rev-vdW-DF2 run on Co(CO)(NO)(ads) on CoSi(100) with Co/Si termination finished: N–O bond length in the adsorbate = 1.20 Å